Calculated properties

compound	space group	case	theory	result
ScInSiGeO7	P1	+1.2% biaxial strain in the (001) plane	DFT-PBEsol	longest distance from In to its first shell of neighbours 2.327 Å; strain normal to the (001) plane -1.175 %
In2GaSe2S	No. 8	(100) biaxial strain, ε = +1.6%	PBE+D3(BJ)	longest distance from In to its first shell of neighbours 2.772 Å; strain normal to the (100) plane -1.006 %
Sc2InAlN4	Cmmm	-1% uniaxial strain along [100]	DFT-PBE	longest distance from In to its first shell of neighbours 2.341 Å; mean transverse strain 0.221 %
In6Ga2Se5S3	Pm	-0.8% biaxial strain in the (001) plane	PBE+D3(BJ)	longest distance from In to its first shell of neighbours 2.775 Å; strain normal to the (001) plane 0.508 %
In2Ga2NAs3	No. 6	(100) biaxial strain, ε = +1%	DFT-PBEsol	longest distance from In to its first shell of neighbours 2.221 Å; strain normal to the (100) plane -0.544 %
YSc2In3N6	No. 8	(001) biaxial strain, ε = +2.4%	DFT-PBE	longest distance from In to its first shell of neighbours 2.474 Å; strain normal to the (001) plane -2.128 %
InGa2N3	Cm	-3% biaxial strain in the (001) plane	DFT-PBEsol	longest distance from In to its first shell of neighbours 2.126 Å; strain normal to the (001) plane 2.568 %
AgInCl4	No. 12	(100) biaxial strain, ε = -1.5%	PBE+D3(BJ)	longest distance from In to its first shell of neighbours 2.598 Å; strain normal to the (100) plane 1.204 %
Cu3Ni3In2Sb2	No. 25	-	DFT-PBEsol	longest distance from In to its first shell of neighbours 2.900 Å
In2AlGaAs4	No. 6	(010) biaxial strain, ε = +1.5%	DFT-PBE	longest distance from In to its first shell of neighbours 2.698 Å; strain normal to the (010) plane -0.919 %
InGaAl3P5	No. 44	-	DFT-PBEsol	longest distance from In to its first shell of neighbours 2.513 Å
CuZnInSb2	No. 47	pressure: 6 GPa	DFT-PBE	longest distance from In to its first shell of neighbours 3.045 Å; change in volume -8.621 %